Calculated properties

1. the gas-phase reaction TiMe(NMe2)3 → TiMe(NMe2)2 + NMe2: ωB97M(2)//PBE0-D3(BJ) (remark: not checked against measurements) reaction enthalpy for bond cleavage at 298 K 353.7 kJ mol⁻¹